At the HSE06 level, a tantalum dopant on a magnesium site in La2MgGeO6 (#148) (1 of 4 replaced) shows a theoretical maximum bandgap in the neighbourhood of the Fermi energy of 3.710 eV, a theoretical HOMO-LUMO gap of 1.779 eV, a net spin magnetisation per cell of 3 μ_B and a maximum local spin moment of 1.226 μ_B. At the optB88-vdW level, a neutral Ag-on-In antisite in SrAgIn2 (Cmcm) (32-atom cell) shows a density of states within about 0.4 eV of the Fermi energy of 0.425 states/eV per atom. According to HSE06, Pd6AlSn2 (P-62m) has a density of states within about 0.4 eV of the Fermi energy of 0.260 states/eV per atom. According to r²SCAN+rVV10, a neutral missing phosphorus atom (site 4 of 5) in SbP5 (#8) (60-atom supercell, Sb-rich conditions) (remark: doubtful: it includes the strain energy of another functional's geometry) has a formation enthalpy of 1.41 eV. According to HISS, the (100) face of SnMnTl2Te4 (#121) (4.2 Å thin film) (remark: not the ground state) has a magnetic moment of 0.62 μB per atom. According to r2SCAN, a neutral missing nitrogen atom (next to 3 Al and 3 Sc) in Al2InSc3N6 (#12) (supercell of 36 atoms) has an average outward displacement of the defect's nearest neighbors of 0.087 angstrom and a largest displacement magnitude among host-lattice atoms of 0.119 angstrom. According to PBEsol, a neutral V-on-In antisite (site 2 of 2) in VIn2AlO6 (R3) (40-atom cell) has a density of states within about 0.4 eV of the Fermi energy of 0.372 states/eV per atom, a spin polarization near the Fermi level of 98.54 %, a net spin magnetisation per cell of 9.991 μ_B and a maximum local spin moment of 1.615 μ_B. At the r2SCAN level, a tin dopant on an aluminum site (15-fold site) in Al8Ir2Ge (#12) (6.25% Sn-doped) shows a lattice parameter a of 6.972 angstrom, a lattice parameter b of 14.48 angstrom, a cell parameter along the c axis of 4.727 angstrom, a ⟨d⟩ from the doped site to its 15 NNs of 3.082 angstrom and an atomic volume change ΔΩ/Ω0 of 2.367 %.